## Ta self-diffusion along the Σ3 (112)[1-10] symmetric tilt grain boundary in bcc Ta
RPBE results
remark: the same calculation in r2SCAN missed its lab check
vacancy formation energy E_v^f (Ta): 2.52 eV
SIA formation energy of Ta: 3.86 eV